DFT results

ScTbTe (#129)
functional: r²SCAN+rVV10, from the optical spectrum
intraband plasma frequency: 2.94 eV

Zr2BS (P63/mmc)
functional: r²SCAN
r2SCAN electron-phonon resistivity at 300 K in the lowest-resistivity direction: 19.62 micro-ohm cm
maximum-to-minimum directional resistivity ratio from the r²SCAN functional: 7.99
phonon-limited resistivity at 77 K from the Ziman formula (r2SCAN): 2.78 micro-ohm cm
r2SCAN phonon-limited TCR at 300 K: 0.423 % per K
Drude momentum relaxation time at T = 300 K calculated with r²SCAN: 10.7 fs
r2SCAN plasma frequency: 4.07 eV